First-principles data

Within r²SCAN+rVV10, the cubic BN (331) surface (remark: may be polar) is found to have a γ_surf of 4.35 J/m2.
Within r²SCAN+rVV10, the (001) surface of Ba2CuO2I [C2/m] is found to have a γ_surf of 0.31 J/m2.